DFT results

* diamond cubic silicon, defect pair of a substitutional Zn atom and a substitutional Al atom, charge 0, spin 1/2, about Cs symmetry, nucleus: Si with 1 Zn at 2.32 Å and 3 Si at 2.33 to 2.36 Å, 4.06 Å from the atom with the most spin: r2SCAN on HSE06 geometries (remark: the cell is far too small for this state) spin density integrated over the atom's Voronoi cell 0.003 electrons